Simulation summary

DFT-PBEsol gives Rb2ZnCl2Br2 [I4/mmm] (remark: without LO-TO splitting) an ω_max(Γ) of 196 cm^-1.
DFT-PBEsol gives Ti2Al [P63/mmc] (remark: without LO-TO splitting) an ω_max(Γ) of 360 cm^-1.
DFT-PBEsol predicts that La3P2S [P-3m1] (remark: without LO-TO splitting) has an ω_max(Γ) of 267 cm^-1.
DFT (r2SCAN) predicts that Ru2CoAl3 [P4/mmm] (remark: without LO-TO splitting) has an ω_max(Γ) of 389 cm^-1.
DFT-PBEsol gives MoPt2Ag [P4/mmm] (remark: without LO-TO splitting) an ω_max(Γ) of 237 cm^-1.
MACE-MPA-0 (machine-learned potential) predicts that In3AlPAs3 [R3m] (+3% uniaxial strain along [1-100]) (remark: without LO-TO splitting) has an ω_max(Γ) of 327 cm^-1.
DFT-PBEsol predicts that NiNbP2 [P63/mmc] (remark: without LO-TO splitting) has an ω_max(Γ) of 363 cm^-1.
PET-OMat-S (machine-learned potential) predicts that ReCu4In [F-43m] (on the lattice of MnCu4In) (remark: without LO-TO splitting) has an ω_max(Γ) of 323 cm^-1.
HSE06+D3(BJ) predicts that SiTe [Cmc21] (-3% biaxial strain in the (010) plane) (remark: without LO-TO splitting) has an ω_max(Γ) of 565 cm^-1.
DFT (r2SCAN) predicts that RhNi3 [I4/mmm] (on the lattice of CoNi3) (remark: without LO-TO splitting) has an ω_max(Γ) of 324 cm^-1.
MACE-MPA-0 (machine-learned potential) gives NbMoRhAl5 [Pmm2] (remark: without LO-TO splitting) an ω_max(Γ) of 368 cm^-1.
DFT-PBEsol gives Hf4Au4InGa3 [P-43m] (at 1 GPa) (remark: without LO-TO splitting) an ω_max(Γ) of 197 cm^-1.
DFT (r2SCAN) predicts that In4NPAs2 [R3m] (+2% uniaxial strain along [1-100]) (remark: without LO-TO splitting) has an ω_max(Γ) of 503 cm^-1.
hybrid DFT (HSE06) gives Ca2SnGeSe4 [P2/m] (remark: without LO-TO splitting) an ω_max(Γ) of 219 cm^-1.
DFT (r2SCAN) predicts that In4N3P [P-43m] (remark: without LO-TO splitting) has an ω_max(Γ) of 500 cm^-1.
DFT (r2SCAN) predicts that LiCa2PSe [P4/mmm] (-1.5% biaxial strain in the (001) plane) (remark: without LO-TO splitting) has an ω_max(Γ) of 708 cm^-1.
PET-MAD-S 1.6 (machine-learned potential) predicts that Sn2F3Cl [Cmcm] (remark: without LO-TO splitting) has an ω_max(Γ) of 439 cm^-1.
PET-OMat-S (machine-learned potential) gives AlInGaBAs4 [Pm] (remark: without LO-TO splitting) an ω_max(Γ) of 544 cm^-1.
DFT (r2SCAN) predicts that PbCdSn2Se4 [P2/m] (-0.8% biaxial strain in the (001) plane) (remark: without LO-TO splitting) has an ω_max(Γ) of 155 cm^-1.
GFN1-xTB (tight binding) gives ordered Ge0.25Sn0.625Si0.125 [Cmm2] (-3% biaxial strain in the (001) plane) (remark: doubtful: it relaxed to a cell whose proportions differ from the given one's by over 8%; without LO-TO splitting) an ω_max(Γ) of 395 cm^-1.
MACE-MPA-0 (machine-learned potential) predicts that KNbS3 [R-3] (remark: without LO-TO splitting) has an ω_max(Γ) of 356 cm^-1.
DFT-PBEsol predicts that Rb2NaLiZn2O4 [Cm] (remark: without LO-TO splitting) has an ω_max(Γ) of 608 cm^-1.
rVV10 predicts that Hf3S3Se2Te [P3m1] (remark: without LO-TO splitting) has an ω_max(Γ) of 303 cm^-1.
PET-OMAD-S (machine-learned potential) predicts that BeAg2PbS4 [I-4] (remark: without LO-TO splitting) has an ω_max(Γ) of 514 cm^-1.